First-principles data

r²SCAN run on Sc5In4 in P63/mcm finished: nearest-neighbour Sc–In distance = 2.94 Å, first-neighbor distance r(Sc–Sc) = 3.13 Å
r2SCAN+rVV10 run on ordered YTe0.2Se0.8 in #12 finished: Y-4d N(EF) per eV per Y atom = 0.80, Te-5s N(EF) per eV per Te atom = 0.009, Te-5p N(EF) per eV per Te atom = 0.084, Se-4p N(EF) per eV per Se atom = 0.074
r²SCAN run on Nb4RuPt3 in #47 finished: maximum ρλ over the transport axes = 8.82 ×10⁻¹⁶ Ω m²
r²SCAN run on LaNiIr in #12 finished: maximum ρλ over the transport axes = 44.9 ×10⁻¹⁶ Ω m²
r²SCAN run on Y8ZnAl2 in #12 finished: average Y Bader charge = 0.97 e, average Zn Bader charge = -2.62 e, average Al Bader charge = -2.57 e
r²SCAN run on Zr2Co2Si in #65 finished: principal EFG component Vzz at the Zr site = -3.81 ×10²¹ V/m², asymmetry parameter of the electric field gradient at Zr = 0.47, abs(CQ) for Zr = 16.2 MHz, highest pure quadrupole resonance frequency of zirconium = 4.68 MHz, principal EFG component Vzz at the Co site = 8.76 ×10²¹ V/m², asymmetry parameter of the electric field gradient at Co = 0.30
r²SCAN run on Ti4Ru5In in P4/mmm finished: average Ti Bader charge = 1.46 e, average Ru Bader charge = -1.25 e, average In Bader charge = 0.44 e
r²SCAN run on SrCuPuS4 in #11 finished: D(EF) with spin-orbit interaction = 0.29 per eV per atom